Calculated properties

Within r²SCAN, substitutional Co on the Ni sublattice at the Σ5 (210)/[001] STGB in fluorite NiSi2 (Ni substitutional site, 3.0 Å off the boundary plane, 1 solute/1.30 nm²) (remark: not checked against measurements) is found to have a segregation energy E_seg (zero: solute substituting in bulk NiSi2, negative: bound) of 0.12 eV.

Mn substituting for Si at the coincidence interface of Si-terminated NiSi2(111) with Ti-terminated TiN(111) (substituting on the most open Si site, one solute atom per 0.88 nm², matched at 7:12 surface cells, rotated by 10.9°, TiN strained by -2.8% and -2.8%) was studied in r²SCAN (remark: not checked against measurements; an idealized interface, with no sites tried inside the TiN), where its segregation energy E_seg (zero: solute substituting in bulk NiSi2, negative: bound) equals 1.98 eV.

substitutional B at a Si site of the coincidence interface joining Si-terminated NiSi2(111) to O-terminated alpha-quartz SiO2(0001) (solute on the most open Si site, one per 0.88 nm², 7:4 cell match, 19.1° rotation, SiO2 strain 2.4% and 2.4%) was studied in r²SCAN (remark: not checked against measurements; an idealized interface, with no sites tried inside the SiO2; the partner has distorted), where its segregation energy E_seg (zero: solute substituting in bulk NiSi2, negative: bound) equals -0.05 eV.

Within r²SCAN, S substituting for Ni at the coincidence interface of Si-terminated NiSi2(111) with Si-terminated 3C-SiC(111) (substituting on the most compressed Ni site, one solute atom per 1.13 nm², matched at 9:13 surface cells, rotated by 13.9°, SiC strained by 2.9% and 2.9%) (remark: not checked against measurements; an idealized interface, with no sites tried inside the SiC) is found to have a segregation energy E_seg (zero: solute substituting in bulk NiSi2, negative: bound) of -1.14 eV.